DFT results

- rhombohedral GeSi8C (R3m, no. 160), in the unit cell of SnSi8C: r2SCAN elastic stiffness constant C33 202.9 GPa, elastic stiffness constant C44 60.67 GPa, Poisson's ratio from the Hill-averaged bulk and shear moduli 0.194, longitudinal wave velocity of the polycrystalline aggregate 7.831 km s⁻¹, isotropic aggregate V_S 4.825 km s⁻¹, Debye temperature (elastic) 589.6 K
- tetragonal K2HfTaO6 (P4/mmm, no. 123): PBEsol elastic stiffness constant C33 391.1 GPa, elastic stiffness constant C44 72.34 GPa, Poisson's ratio from the Hill-averaged bulk and shear moduli 0.257, longitudinal wave velocity of the polycrystalline aggregate 6.794 km s⁻¹, isotropic aggregate V_S 3.883 km s⁻¹, Debye temperature (elastic) 541.0 K
- CsClF6 (R-3m): AM05 elastic stiffness constant C33 24.91 GPa, elastic stiffness constant C44 6.80 GPa, isotropic aggregate V_S 1.366 km s⁻¹, Debye temperature (elastic) 172.8 K
- Pd2Te3 (R-3m): rVV10 elastic stiffness constant C33 73.36 GPa, elastic stiffness constant C44 31.80 GPa, Poisson's ratio from the Hill-averaged bulk and shear moduli 0.352, longitudinal wave velocity of the polycrystalline aggregate 3.401 km s⁻¹, isotropic aggregate V_S 1.624 km s⁻¹, Debye temperature (elastic) 186.5 K
- rhombohedral Sr2AuO2I (R-3m, no. 166): r2SCAN elastic stiffness constant C33 83.14 GPa, elastic stiffness constant C44 13.50 GPa, Poisson's ratio from the Hill-averaged bulk and shear moduli 0.335, longitudinal wave velocity of the polycrystalline aggregate 3.530 km s⁻¹, isotropic aggregate V_S 1.757 km s⁻¹, Debye temperature (elastic) 200.8 K
- CsPdO6I (P312): r2SCAN elastic stiffness constant C33 61.46 GPa, elastic stiffness constant C44 12.88 GPa, Poisson's ratio from the Hill-averaged bulk and shear moduli 0.309, longitudinal wave velocity of the polycrystalline aggregate 4.269 km s⁻¹, isotropic aggregate V_S 2.245 km s⁻¹, Debye temperature (elastic) 287.6 K
- trigonal PbCdSnTe3 (P3m1, no. 156): PBEsol elastic stiffness constant C33 65.33 GPa, elastic stiffness constant C44 24.14 GPa, Poisson's ratio from the Hill-averaged bulk and shear moduli 0.322, longitudinal wave velocity of the polycrystalline aggregate 3.175 km s⁻¹, isotropic aggregate V_S 1.628 km s⁻¹, Debye temperature (elastic) 173.9 K
- CdTe (R3m): PBEsol elastic stiffness constant C33 69.54 GPa, elastic stiffness constant C44 11.76 GPa, Poisson's ratio from the Hill-averaged bulk and shear moduli 0.349, longitudinal wave velocity of the polycrystalline aggregate 3.200 km s⁻¹, isotropic aggregate V_S 1.543 km s⁻¹, Debye temperature (elastic) 159.1 K; vs expt.: CdTe (zinc blende, F-43m): Debye temperature = 163 K (from elastic constants); CdTe (zincblende, F-43m): Poisson's ratio = 0.41, longitudinal speed of sound = 3.4 km/s (300 K), transverse speed of sound = 1.7 km/s (300 K)
- GaB2NSb2 (P3m1): HISS elastic stiffness constant C33 301.3 GPa, elastic stiffness constant C44 72.93 GPa, Poisson's ratio from the Hill-averaged bulk and shear moduli 0.206, longitudinal wave velocity of the polycrystalline aggregate 6.247 km s⁻¹, isotropic aggregate V_S 3.803 km s⁻¹, Debye temperature (elastic) 499.1 K
- Hf2AlC (P63/mmc), on the lattice of Ta2AlC: HSE06 elastic stiffness constant C33 425.3 GPa, elastic stiffness constant C44 164.3 GPa, Poisson's ratio from the Hill-averaged bulk and shear moduli 0.244, longitudinal wave velocity of the polycrystalline aggregate 6.309 km s⁻¹, isotropic aggregate V_S 3.670 km s⁻¹, Debye temperature (elastic) 500.2 K
- tetragonal Ti4NbMoNi2 (P4/mmm, no. 123): r2SCAN elastic stiffness constant C33 248.0 GPa, elastic stiffness constant C44 50.78 GPa, Poisson's ratio from the Hill-averaged bulk and shear moduli 0.359, longitudinal wave velocity of the polycrystalline aggregate 5.722 km s⁻¹, isotropic aggregate V_S 2.685 km s⁻¹, Debye temperature (elastic) 365.6 K
- Mg6CuGa2 (P-62m): r2SCAN elastic stiffness constant C33 68.25 GPa, elastic stiffness constant C44 29.08 GPa, Poisson's ratio from the Hill-averaged bulk and shear moduli 0.261, longitudinal wave velocity of the polycrystalline aggregate 5.272 km s⁻¹, isotropic aggregate V_S 3.000 km s⁻¹, Debye temperature (elastic) 372.6 K
- tetragonal Rb2Cd2SbBi (P4mm, no. 99), in the unit cell of Rb2Cd2AsBi: PBEsol elastic stiffness constant C33 44.57 GPa, elastic stiffness constant C44 6.20 GPa, Poisson's ratio from the Hill-averaged bulk and shear moduli 0.332, longitudinal wave velocity of the polycrystalline aggregate 2.703 km s⁻¹, isotropic aggregate V_S 1.355 km s⁻¹, Debye temperature (elastic) 142.7 K
- tetragonal Au3Pd (I4/mmm, no. 139), in the unit cell of Au3Cu: r2SCAN elastic stiffness constant C33 232.6 GPa, elastic stiffness constant C44 56.17 GPa, Poisson's ratio from the Hill-averaged bulk and shear moduli 0.412, longitudinal wave velocity of the polycrystalline aggregate 3.763 km s⁻¹, isotropic aggregate V_S 1.458 km s⁻¹, Debye temperature (elastic) 194.7 K
- trigonal Li7Ni2 (P-31m, no. 162): LDA elastic stiffness constant C33 79.24 GPa, elastic stiffness constant C44 7.37 GPa, Poisson's ratio from the Hill-averaged bulk and shear moduli 0.383, longitudinal wave velocity of the polycrystalline aggregate 4.740 km s⁻¹, isotropic aggregate V_S 2.064 km s⁻¹, Debye temperature (elastic) 294.9 K
- rhombohedral Zr4C3P (R-3m, no. 166): HSE06 elastic stiffness constant C33 390.5 GPa, elastic stiffness constant C44 167.3 GPa, Poisson's ratio from the Hill-averaged bulk and shear moduli 0.206, longitudinal wave velocity of the polycrystalline aggregate 8.058 km s⁻¹, isotropic aggregate V_S 4.906 km s⁻¹, Debye temperature (elastic) 666.8 K
- tetragonal ZnSc2GeN4 (I-42m, no. 121), in the unit cell of ZnGa2GeN4: N12 elastic stiffness constant C33 294.7 GPa, elastic stiffness constant C44 37.36 GPa, Poisson's ratio from the Hill-averaged bulk and shear moduli 0.434
- HfTi3P2 (I4mm): r2SCAN elastic stiffness constant C33 324.7 GPa, elastic stiffness constant C44 85.35 GPa, Poisson's ratio from the Hill-averaged bulk and shear moduli 0.268, longitudinal wave velocity of the polycrystalline aggregate 6.378 km s⁻¹, isotropic aggregate V_S 3.594 km s⁻¹, Debye temperature (elastic) 478.5 K
- tetragonal Ta2AuNiCu2In2 (P-4m2, no. 115): PBEsol elastic stiffness constant C33 191.1 GPa, elastic stiffness constant C44 77.25 GPa, Poisson's ratio from the Hill-averaged bulk and shear moduli 0.388, longitudinal wave velocity of the polycrystalline aggregate 4.189 km s⁻¹, isotropic aggregate V_S 1.794 km s⁻¹, Debye temperature (elastic) 241.3 K
- rhombohedral ScAsO3 (R3m, no. 160): PBEsol0+SOC elastic stiffness constant C33 101.6 GPa, elastic stiffness constant C44 26.58 GPa, Poisson's ratio from the Hill-averaged bulk and shear moduli 0.341, longitudinal wave velocity of the polycrystalline aggregate 6.064 km s⁻¹, isotropic aggregate V_S 2.977 km s⁻¹, Debye temperature (elastic) 411.8 K
- tetragonal Hf3Pd5 (P4/mmm, no. 123): r2SCAN elastic stiffness constant C33 275.1 GPa, elastic stiffness constant C44 56.32 GPa, Poisson's ratio from the Hill-averaged bulk and shear moduli 0.350, longitudinal wave velocity of the polycrystalline aggregate 4.402 km s⁻¹, isotropic aggregate V_S 2.112 km s⁻¹, Debye temperature (elastic) 274.4 K
- rhombohedral BaCaPCl (R3m, no. 160): r2SCAN elastic stiffness constant C33 48.31 GPa, elastic stiffness constant C44 15.05 GPa, Poisson's ratio from the Hill-averaged bulk and shear moduli 0.290, longitudinal wave velocity of the polycrystalline aggregate 4.053 km s⁻¹, isotropic aggregate V_S 2.204 km s⁻¹, Debye temperature (elastic) 234.6 K
- rhombohedral Mo3Rh2Cu3 (R32, no. 155): PBEsol elastic stiffness constant C33 329.9 GPa, elastic stiffness constant C44 71.99 GPa, Poisson's ratio from the Hill-averaged bulk and shear moduli 0.338, longitudinal wave velocity of the polycrystalline aggregate 5.678 km s⁻¹, isotropic aggregate V_S 2.811 km s⁻¹, Debye temperature (elastic) 393.0 K
- Cu3GaTe4 (I-42m): r2SCAN elastic stiffness constant C33 70.90 GPa, elastic stiffness constant C44 21.47 GPa, Poisson's ratio from the Hill-averaged bulk and shear moduli 0.384, longitudinal wave velocity of the polycrystalline aggregate 3.563 km s⁻¹, isotropic aggregate V_S 1.547 km s⁻¹, Debye temperature (elastic) 175.5 K
- rhombohedral Nb2Co3Cu (R-3m, no. 166): r2SCAN elastic stiffness constant C33 401.6 GPa, elastic stiffness constant C44 89.50 GPa, Poisson's ratio from the Hill-averaged bulk and shear moduli 0.300, longitudinal wave velocity of the polycrystalline aggregate 6.415 km s⁻¹, isotropic aggregate V_S 3.428 km s⁻¹, Debye temperature (elastic) 489.1 K
- tetragonal CuInGeS4 (I-4, no. 82): PBEsol elastic stiffness constant C33 60.81 GPa, Poisson's ratio from the Hill-averaged bulk and shear moduli 0.276, longitudinal wave velocity of the polycrystalline aggregate 4.114 km s⁻¹, isotropic aggregate V_S 2.289 km s⁻¹, Debye temperature (elastic) 272.0 K
- trigonal As2Se3 (P-3m1, no. 164): PBEsol+D3(BJ) elastic stiffness constant C33 87.07 GPa, elastic stiffness constant C44 19.19 GPa, Poisson's ratio from the Hill-averaged bulk and shear moduli 0.301; vs expt.: As2Se3 (amorphous): Poisson's ratio = 0.29
- tetragonal AuGaS2 (P42/m, no. 84): r2SCAN elastic stiffness constant C33 64.96 GPa, elastic stiffness constant C44 5.46 GPa, Poisson's ratio from the Hill-averaged bulk and shear moduli 0.233, longitudinal wave velocity of the polycrystalline aggregate 1.873 km s⁻¹, isotropic aggregate V_S 1.105 km s⁻¹, Debye temperature (elastic) 119.2 K
- rhombohedral MgCd3S4 (R-3m, no. 166): PBEsol elastic stiffness constant C33 133.5 GPa, elastic stiffness constant C44 42.03 GPa, Poisson's ratio from the Hill-averaged bulk and shear moduli 0.290, longitudinal wave velocity of the polycrystalline aggregate 5.090 km s⁻¹, isotropic aggregate V_S 2.771 km s⁻¹, Debye temperature (elastic) 343.7 K
- trigonal SiGe (P3m1, no. 156): PBEsol elastic stiffness constant C33 180.5 GPa, elastic stiffness constant C44 47.65 GPa, Poisson's ratio from the Hill-averaged bulk and shear moduli 0.217, Vickers hardness (empirical model) 8.588 GPa, longitudinal wave velocity of the polycrystalline aggregate 6.317 km s⁻¹, isotropic aggregate V_S 3.799 km s⁻¹
- hexagonal K2NbVS4 (P-6m2, no. 187): r2SCAN elastic stiffness constant C33 172.8 GPa, elastic stiffness constant C44 45.92 GPa, Poisson's ratio from the Hill-averaged bulk and shear moduli 0.231, longitudinal wave velocity of the polycrystalline aggregate 6.162 km s⁻¹, isotropic aggregate V_S 3.646 km s⁻¹, Debye temperature (elastic) 447.5 K
- Mg3Cd3Se2Te4 (P3m1): PBEsol elastic stiffness constant C33 63.49 GPa, elastic stiffness constant C44 11.68 GPa, Poisson's ratio from the Hill-averaged bulk and shear moduli 0.353, longitudinal wave velocity of the polycrystalline aggregate 3.521 km s⁻¹, isotropic aggregate V_S 1.679 km s⁻¹, Debye temperature (elastic) 178.2 K